Computed values

1. Ru5 Si3 (Pbam), point defect $\mathrm{Fe_{Ru}}$ (next to 7 Ru and 6 Si), 1 in 20: HSE06 mean density of states in a window of roughly ±0.4 eV centred on E$_F$ 0.370 states/eV per atom, spin polarisation of the electronic states near the Fermi level 1.39 %, net magnetic moment of the simulation cell (spin only) 3.272 μB, maximum atom-resolved spin moment 3.264 μB
2. Mo4 Nb3 W2 (P$\bar{3}$m1), point defect $\mathrm{Ag_{Mo}}$ (next to 4 Nb and 4 W), 1 in 16: r2SCAN mean density of states in a window of roughly ±0.4 eV centred on E$_F$ 0.552 states/eV per atom